{"compound": "LiCr5Se8", "space_group": "Cm", "method": "r2SCAN", "valence band effective density of states Nv at 300 K [per cm³]": 2.3e+20, "spacing between the uppermost valence band and the next one of like spin [eV]": 0.00, "E_VBM − E_VBM(opposite spin) [eV]": 0.17}
{"compound": "rhombohedral Cl8CsNaV2", "space_group": "#148", "method": "r2SCAN+U+rVV10", "valence band effective density of states Nv at 300 K [per cm³]": 9.5e+20, "spacing between the uppermost valence band and the next one of like spin [eV]": 0.00, "E_VBM − E_VBM(opposite spin) [eV]": 1.67}
{"compound": "KMn(SO4)2", "space_group": "P-1", "method": "r2SCAN+U", "valence band effective density of states Nv at 300 K [per cm³]": 1.4e+20, "spacing between the uppermost valence band and the next one of like spin [eV]": 0.61, "E_VBM − E_VBM(opposite spin) [eV]": 0.64}
{"compound": "LaNi2O4", "space_group": "C2/c", "method": "r2SCAN+U", "valence band effective density of states Nv at 300 K [per cm³]": 1.8e+20, "spacing between the uppermost valence band and the next one of like spin [eV]": 0.08, "E_VBM − E_VBM(opposite spin) [eV]": 0.62}